Compound; Symmetry; System; Method; Remark; Electron affinity [eV]
monoclinic Ge1 N2 O1 Si1(010) slab; Cm, #8; 4.5 Å thick film; PBE+D3; -; 5.6
rhombohedral Ga1 In1 Se1 Te1; R3m, #160; two-dimensional crystal, layer number N = 1; PBEsol+D3(BJ); doubtful; 4.5
rhombohedral PbBr2 (lead bromide); R-3m, #166; two-dimensional crystal, 5L; HSE; -; 4.1
Li2VAlO4; -; (100) film, about 10 Å thick (on the ordered crystal's own axes), with Co for the outermost V; HSE03; -; 3.9